{"compound": "In4AlP4Sb", "space_group": "Cm", "method": "PBE0", "calculated E_gap [eV]": 1.40}
{"compound": "BiLaO3", "space_group": "R3c", "system": "under 2.5 GPa", "method": "LAK", "calculated E_gap [eV]": 3.70}
{"compound": "SnSiO4", "space_group": "Cmmm", "system": "(010) in-plane biaxial strain of +1.5%, no out-of-plane cell relaxation", "method": "GW (G0W0@LDA)", "calculated E_gap [eV]": 3.76}
{"compound": "indium monotelluride", "system": "isolated sheet", "method": "WC", "calculated E_gap [eV]": 1.26}